DFT results

crystal & symmetry & system & method & remark & result & experiment \\
\hline
Al2SnBr6 & R3 & - & rev-vdW-DF2 & - & E_form -1.12 eV/atom & - \\
rhombohedral ordered In0.8Ga0.2As(11-20) surface & R3m & 4.2 Å film & r2SCAN & - & E_surf 0.46 J/m2 & - \\
Cd3ZnSSe3 & Amm2 & Cu substituting for Zn, 1 in 4 & BEEF-vdW & - & calculated maximum gap around the Fermi energy 0.709 eV; calculated highest occupied to lowest unoccupied eigenvalue gap 0.000 eV & - \\
Sr4Au3Bi & I4/mmm & Pd substituting for Au (site 1 of 2), 1 in 15 & PBEsol & - & D(E) averaged from about 0.4 eV below to about 0.4 eV above EF 0.485 states/eV per atom & - \\
trigonal ordered BeCd0.25Zn0.75Te2 & P3m1 & neutral tellurium vacancy (VTe) (site 6 of 8), 48-atom cell, from the pure elements & PBEsol+D3(BJ) & doubtful: it includes the strain energy of another functional's geometry & formation energy 1.88 eV & - \\
orthorhombic CoNi(100) surface & Pnma & 8.5 Å film & r2SCAN+rVV10 & - & D(E) averaged from about 0.2 eV below to about 0.2 eV above EF 0.755 states/eV per atom; near-EF spin polarization -65.12 %; maximum atom-resolved spin moment 2.111 Bohr magnetons & - \\
tetragonal Zr4CrZn3(110) surface & P4/mmm & 11.6 Å film & LDA & - & WF 3.64 eV & - \\
trigonal TaMo3CN3 & P3m1 & neutral nitrogen vacancy (VN) (site 1 of 3), 32-atom cell & PBEsol & - & D(E) averaged from about 0.4 eV below to about 0.4 eV above EF 0.347 states/eV per atom & - \\
monoclinic Ga2NP(010) surface & Cm & 3.5 Å film & r2SCAN & - & E_vac − E_VBM 5.89 eV & - \\
RbAg2Cl3 & Immm & - & r2SCAN & - & E_form -1.17 eV/atom & - \\
Pt6Ni5Si & Cmmm & - & PET-OMat-S (machine-learned potential) & - & V/N 13.3 Å3/atom & - \\
lanthanum bromide (LaBr3) & - & film, in (0001) orientation,, about 11 Å thick, with Cl for the outermost Br & PBEsol & - & E_vac − E_VBM 6.25 eV & - \\
tetragonal SrLa5In4 & P4/mmm & substitutional gallium on the indium site (GaIn) (site 2 of 2), 1 in 16 & r2SCAN+rVV10 & - & D(E) averaged from about 0.4 eV below to about 0.4 eV above EF 0.922 states/eV per atom & - \\
orthorhombic La3NbO7 & C2221 & - & r2SCAN & - & calculated maximum gap around the Fermi energy 3.498 eV; calculated highest occupied to lowest unoccupied eigenvalue gap 3.498 eV & La3NbO7 (phase not stated): band gap 3.9 eV (powder) \\
monoclinic CsHSe(100) surface & P21/m & 9.5 Å film & mBEEF & - & E_vac − E_VBM 4.52 eV & - \\
La2Pt3PdSn2 & P3m1 & - & HSE06 & - & D(E) averaged from about 0.4 eV below to about 0.4 eV above EF 0.483 states/eV per atom & - \\